First-principles data

compound & symmetry & functional & formation energy [eV/atom] \\
\hline
Zr$_2$N$_2$Se & P6$_3$/mmc & r2SCAN+rVV10 & -1.95 \\
beryllium aluminum silicide (BeAl$_2$Si$_2$) & I$\bar{4}$2d & PBE & 0.21 \\